Calculated properties

According to r2SCAN, Ca2AsSe in R-3m (remark: the magnetic order is undecided) has a magnetization M of 0.09 μ_B/atom.
At the r2SCAN+U level, TiNbO₄ in P2₁2₁2 (remark: the magnetic order is undecided) shows a magnetization M of 0.00 μ_B/atom.
At the HSE06 level, ordered Mg₀.₅Zn₀.₅S in P3m1 shows a magnetization M of 0.00 μ_B/atom.
According to r2SCAN+U, MgMoO4 in P21/m has a magnetization M of 0.00 μ_B/atom.